Simulation summary

Within r2SCAN+rVV10, ZrNbN2 (No. 123) ((001) plane strained biaxially by +1%, remaining dimensions unchanged) is found to have an average DOS within approximately ±0.2 eV of the Fermi level of 0.444 states/eV per atom. Within RPBE, C40 VSi2 (-4.5% biaxial strain parallel to (10-10)) is found to have an average DOS within approximately ±0.2 eV of the Fermi level of 0.496 states/eV per atom. NaCl-type HfC (uniaxially strained by -3% along [001], zero transverse strain) was studied in PBE, where its average DOS within approximately ±0.2 eV of the Fermi level equals 0.138 states/eV per atom, its strain energy E_s equals 20.95 meV per atom and its uniaxial stress (tension positive) equals -18.11 GPa. AgAl (No. 194) (lattice parameters set to CoAl values) was studied in PBEsol, where its average DOS within approximately ±0.2 eV of the Fermi level equals 0.259 states/eV per atom, its direction-averaged Drude plasma frequency equals 6.922 eV, its free-carrier plasma energy in the ab plane equals 6.746 eV, its intraband plasma energy for polarisation parallel to the c axis equals 7.261 eV, its mean ρ_0 × λ over crystal directions equals 9.670 10⁻¹⁶ Ω m² and its product of resistivity and electron mean free path in the ab plane equals 10.04 10⁻¹⁶ Ω m². Sc2Bi2Te3 (R-3m) was studied in LDA, where its average DOS within approximately ±0.2 eV of the Fermi level equals 0.265 states/eV per atom. NbTaSi4 (No. 22) was studied in PBE+SOC, where its average DOS within approximately ±0.2 eV of the Fermi level equals 0.306 states/eV per atom. TaSi (No. 65) was studied in PBEsol, where its average DOS within approximately ±0.2 eV of the Fermi level equals 0.408 states/eV per atom, its mean Fermi speed equals 8.354 10⁵ m/s, its Voigt–Reuss–Hill shear modulus equals 92.12 GPa and its modulus of elasticity (Hill average) equals 238.5 GPa. Within PBE, Si4GeC3 (No. 215) (+1% strain applied along the [111] axis) (remark: doubtful) is found to have an average DOS within approximately ±0.2 eV of the Fermi level of 0.112 states/eV per atom. Within PBE, CoGe2 (P-3m1) is found to have an average DOS within approximately ±0.2 eV of the Fermi level of 0.700 states/eV per atom, a mean Fermi speed of 3.799 10⁵ m/s, a degree of spin polarisation around E_F of -20.55 % and a maximum atom-resolved spin moment of 0.420 μ_B. Within PBE, CoAu3AgCd3 (No. 99) (uniaxially strained by -2.4% along [001], zero transverse strain) is found to have an average DOS within approximately ±0.2 eV of the Fermi level of 0.552 states/eV per atom, a degree of spin polarisation around E_F of -47.11 %, a maximum atom-resolved spin moment of 1.450 μ_B, a strain energy E_s of 4.273 meV per atom and a uniaxial stress (tension positive) of -3.060 GPa. RhCuAl2 (No. 225) (applied [001]–[110] shear of +3.38%) was studied in SCAN, where its average DOS within approximately ±0.2 eV of the Fermi level equals 0.342 states/eV per atom and its mean Fermi speed equals 8.709 10⁵ m/s. A nanosheet of Mo2VS4Se2 was studied in PBEsol, where its average DOS within approximately ±0.2 eV of the Fermi level equals 0.508 states/eV per atom.